Calculated properties

Calculations on monoclinic Ca2Ni2GaSn3 (#8) (at 0.5 GPa) with PBEsol yield an atomic volume of 19.9 A^3/atom.
With SevenNet-l3i5 (machine-learned potential), we obtain for rhombohedral IrCo3Ag (#160) a G_VRH of 72.64 GPa, an aggregate Young's modulus Y (VRH) of 193.1 GPa, an elastic stiffness c11 of 331.7 GPa, an elastic stiffness c12 of 158.1 GPa, an elastic stiffness c13 of 94.31 GPa and an elastic stiffness c33 of 339.6 GPa.
Calculations on orthorhombic germyl chloride (#36) (at 4 GPa) with rVV10 (remark: doubtful) yield a hole effective mass (harmonic mean over directions) of 0.959 m_0.
With HISS, we obtain for trigonal ordered SnTe0.25S1.75 (#156) (under biaxial strain of +3% in the (0001) plane) a calculated VBM–CBM gap of 1.83 eV.
With PBEsol, we obtain for Li9NO3 (Pm-3m) an electron effective mass m* of 0.46 m_0.
With MACE-MPA-0 (machine-learned potential), we obtain for orthorhombic ordered W0.5Mo0.5O3 (#65) an atomic volume of 15.6 A^3/atom.
With SCAN, we obtain for orthorhombic Ag2CuF4 (#64) (under biaxial strain of +1% in the (001) plane, other dimensions fixed) a net magnetic moment μ of 0.14 Bohr magnetons per atom.
With MS-B86bl, we obtain for tetragonal CaIrFeGe2 (#119) a D(E) averaged from about 0.2 eV below to about 0.2 eV above E_F of 0.411 states/eV per atom, a spin polarisation of the electronic states near the Fermi level of -19.64 % and a largest atomic spin magnetic moment of 1.608 Bohr magnetons.
With GLLB-SC, we obtain for trigonal AGS (#156) (uniaxial strain ε = -1.5% along [11-20]) (remark: doubtful: the cells may differ in a second way, such as a distortion that only some of them made, so their differences needn't come from the stated change) an electron effective mass m* of 0.16 m_0.
With r²SCAN, we obtain for orthorhombic Ta3HgN (#63) a ΔH_f of -0.41 eV per atom.
Calculations on Bi2SbSe4 (Imma) with r²SCAN yield a theoretical density of 6.852 g/cc, an average nearest-neighbor distance ⟨d_NN⟩ of 2.926 angstrom, a cell length a of 8.286 angstrom, a lattice constant b of 11.61 angstrom, a lattice parameter c of 8.625 angstrom and an average distance from the Se site to the atoms in its nearest-neighbour shell of 2.959 angstrom.
With PBEsol, we obtain for monoclinic C8H28F10N4O2Ti2 (#14) (remark: not the ground state) a net magnetic moment μ of 0.04 Bohr magnetons per atom.
Calculations on NbSn2S5Se (P3m1) with HSE06 yield a calculated VBM–CBM gap of 0.00 eV.
Calculations on layered perovskite strontium pyroniobate (#36) (under biaxial strain of -4.5% in the (001) plane) with PBEsol yield a strain energy E_s of 31.86 meV per atom, an average in-plane stress (tensile positive) of -7.822 GPa and a hole effective mass (harmonic mean over directions) of 2.296 m_0.
Calculations on triclinic C12H4I4Se2S4 (#2) (at 4 GPa) with r2SCAN+rVV10 yield a cell length a of 6.850 angstrom, a lattice constant b of 7.966 angstrom, a lattice parameter c of 8.497 angstrom, a theoretical density of 3.975 g/cc, an average nearest-neighbor distance ⟨d_NN⟩ of 1.489 angstrom and a shortest bond length from S to its first coordination sphere of 1.706 angstrom.
With PET-OMat-S (machine-learned potential), we obtain for RbPbI3 (R-3c) a lowest optical-branch frequency at the BZ center (negative for an imaginary mode) of -29.67 1/cm.
With PBEsol, we obtain for V2WC2 (Cmc21) (remark: doubtful: two programs disagree under PBEsol) a reflectance R at λ = 589 nm of 50.63 %, an absorption index k at 589 nm of 2.882 and an absorption index k at 193 nm of 2.280.
With r²SCAN, we obtain for rhombohedral Zn4PbTe5 (#166) an atomic volume of 25.5 A^3/atom.
Calculations on tetragonal RuMn2Al3 (#123) with LDA yield a net magnetic moment μ of 0.68 Bohr magnetons per atom.
Calculations on monoclinic In2ZnSiO4 (#12) (under biaxial strain of +4.5% in the (001) plane) with PBEsol yield an atomic volume of 12.9 A^3/atom.
Calculations on trigonal InBPSb (#156) with BEEF-vdW yield an atomic volume of 22.5 A^3/atom.
Calculations on cubic TiBiO3 (#221) with LDA yield a calculated VBM–CBM gap of 0.00 eV.
With HSE06, we obtain for orthorhombic Ti3Se (#63) a ΔH_f of -0.73 eV per atom.
Calculations on K2Mg2SbBi (P4mm) with DD-PBE0 yield a calculated VBM–CBM gap of 1.34 eV.